With B3LYP-D4/C-PCM with no outer waters, we obtain for aqueous [Sc(NO3)(H2O)5]²⁺ (pentagonal bipyramidal, singlet, ligand bound by 2 O; ligand, in any protonation state: nitrate) an internuclear distance between the most positively charged H and the O bonded to it of 0.972 angstrom, a zero-point energy of 360.7 kJ mol⁻¹ and a CN(Sc) of 7.

With scalar-relativistic Hartree-Fock, we obtain for the As + Ba system (two neutral atoms in free space) (lowest electronic state found, relative to the separated-atom limit) (remark: not checked against measurements) a pair interaction energy at an interatomic distance of 0.7 Å of 897.3 eV, a pair interaction energy at an interatomic distance of 0.8 Å of 545.8 eV, a pair interaction energy at an interatomic distance of 0.9 Å of 342.6 eV, a pair interaction energy at an interatomic distance of 1 Å of 225.0 eV, a pair interaction energy at an interatomic distance of 1.1 Å of 152.8 eV and a pair interaction energy at an interatomic distance of 1.2 Å of 105.6 eV.

With r2SCAN+rVV10, we obtain for a free-standing (101) film of 8 cation layers cut from polar orthorhombic (Pca21) ZrO2 (polar axis c, with 3 NH3 taken up on each face per 37 Å² cell) (remark: not checked against measurements; includes the effect of the field from its faces' net charge; it may have no barrier to the lower form; only metastable) an excess normal force per unit width per face along the 5.06 Å cell edge (positive in tension) of -2.54 N/m, an excess stress per surface transverse to the 5.06 Å cell edge (positive values tensile) of -0.49 N/m and an excess shear stress abs(σ12) per slab surface (axis 1 along the 5.06 Å lattice vector) of 1.49 N/m.

With HSE06 on r2SCAN geometries, we obtain for a Zn atom (bonded to 5 O at 2.00 to 2.18 Å) in amorphous InGaZnO₄ with a low mass density of 5.24 g cm⁻³ (no defects, quench #2) (remark: such values missed their lab check; a learned potential made the glass; the sign means little, as η is near 1) a ⁶⁷Zn NMR quadrupolar coupling parameter C_Q of -20.9 MHz.

With ωB97M-V//r2SCAN+rVV10, we obtain for the reaction SiH4(g) + H* → SiH3* + H2(g) (exchange with a surface group; the molecule's H atom bonds to the surface group's H atom, and the rest of the molecule stays on the surface) at a surface P atom on H-covered GaP(001), 2×2 reconstructed (one H atom per surface dimer, 1.18 nm² supercell) (remark: not checked against measurements) an adsorption energy prior to reaction, negative for binding of -0.32 eV, a reaction energy ΔE, separated reactants → separated products of 0.52 eV, a reaction energy to the adsorbed product state, referenced to the separated reactants, before desorption of 0.47 eV and an energy required to desorb the gaseous product of 0.05 eV.

With r²SCAN, we obtain for P incorporated on the Rh sublattice in rhodium silicide (#62) (remark: not checked against measurements) an E_f − E_f,min for P sites, Rh-rich limit bounded by zero native defect formation energy of 6.53 eV, an E_f − E_f,min for P sites, Si-rich limit bounded by zero native defect formation energy of 0.32 eV and a formation energy relative to the most stable P site, at the midpoint of the chemical potential range of 3.42 eV.

With r2SCAN-D4//ωB97X-D3(BJ), we obtain for dissociative electron attachment to gas-phase PtI₃ yielding I⁻ and PtI₂ (remark: not checked against measurements) an Eth (thermochemical, 0 K) of -1.58 eV.

Calculations on F on O's site in amorphous In-Ga-Zn oxide (In:Ga:Zn = 1:3:6) (at an O site originally bonded to Ga at 1.82 Å, Ga at 1.83 Å, Zn at 1.98 Å, Fermi level at the conduction band minimum, against ½F2 and ½O2) with HISS (remark: a learned potential made the glass; not checked against measurements; one site in one model; the ion has left its site, so it's more like an interstitial near a neutral vacancy) yield an E_f (q = -1) of 0.24 eV.

Calculations on N interstitial in an electrode/dielectric/electrode stack of (010)-oriented monoclinic HfO₂ between Pt(111) (1.2 Å from the outermost electrode layer at interface 1, areal density 9.4×10¹³ cm⁻²) with PBEsol (remark: one site in one model) yield a change in the electrode's Bader electron count caused by the defect of -0.83 and a charge state of the N atom by Bader charge partitioning of -0.97 e.

Calculations on a foreign Al atom on the (100) crystal face of copper (#225) (unreconstructed vicinal (9 1̄ 1) surface, steps along [011], terrace width 11.4 Å, one Al per 7.6 Å of step length, Al adatom at a terrace site) with PBEsol (remark: converged only to about 0.04 eV) yield a change in work function (Φ − Φ_clean) of -0.12 eV.

Calculations on gaseous Ir(Me-amd)(CO)2 (name: dicarbonyl(N,N'-dimethylacetamidinato)iridium) with PBE0-D3(BJ)//ωB97X-D3(BJ) (remark: not checked against measurements) yield a vertical ionisation energy (VIE) of 7.46 eV, an ionization energy (adiabatic) of 7.23 eV, an adiabatic electron affinity of 0.18 eV and an anion vertical electron detachment energy (VEDE) of 0.95 eV.

With transition-state theory on rev-vdW-DF2//r2SCAN+rVV10, we obtain for the reaction [C6H18NSi2]* + MoO2Cl2 → Cl* + [C6H18NSi2]MoO2Cl* at a full inhibitor layer of hexamethyldisilazane (bound by SiMe3(NHSiMe3) → Si2C6H18N* + ½ H2; 1.7 per nm²) on bare TiN(100) (1.78 nm² cell, gas at 10 Pa) (remark: not checked against measurements; a lower path may exist; from a constrained structure, not a true saddle; in the adsorbed product the ligand only bridges to the surface; its electronic state is in doubt; the top may be a constrained point on the way into the layer; with estimated vibrations) a log10(k_−1/s⁻¹) for the reverse step at 400 °C of -4.1.